Calculated properties

At the DFT-r2SCAN level, a hexagonal Al₃PdNiCoZr₃(101̄0) slab (P6̄, #174) (outermost layer Pd, subsurface Zr) shows a workfunction of 4.0 eV.

At the DFT-r2SCAN level, the (101) surface of Zr4ON (I41md) (ending in Zr over Zr2N, Zr and N) shows a workfunction of 4.1 eV.

At the DFT-r2SCAN level, a triclinic Bi₁₁Ba₁₃O₃₆(1̄21) slab (P1̄, #2) (outermost layer Ba₂O (out of Ba₁₂O₁₀), subsurface O) shows a workfunction of 4.2 eV.

At the DFT-r2SCAN level, the (100) surface of Ca2AuGa7 (P4mm) (ending in CaAuGa3 over CaGa4) shows a workfunction of 4.0 eV.